Computed values

According to r²SCAN with semicore states, a Zn atom (bonded to 4 O at 1.91 to 2.18 Å) in InGaZnO4 (amorphous) (defect-free, quenched sample 5) (remark: such values missed their lab check; a learned potential made the glass) has a ⁶⁷Zn NMR quadrupolar coupling parameter C_Q of 44.6 MHz.